Crystal & Space group & System & Theory & Remark & Result \\
\hline
CuGaS2 & P3m1 & +1% biaxial strain in the (10-10) plane & LDA & doubtful: the average over energy may be far from the value at the Fermi level itself, and can even change the other way & density of states within about 0.2 eV of the Fermi energy 0.161 states/eV per atom \\
trigonal cadmium oxide & #152 & constrained to the HgO lattice & LDA & doubtful & density of states within about 0.4 eV of the Fermi energy 0.057 states/eV per atom \\
In2Al3P3As2 & R3m & +2.4% biaxial strain in the (0001) plane & PBEsol & - & electron effective mass 0.10 m0 \\
Cd3MnS4 & Amm2 & - & PBEsol & doubtful: it includes the strain energy of another functional's geometry & formation energy from the elements -0.6 eV atom⁻¹ \\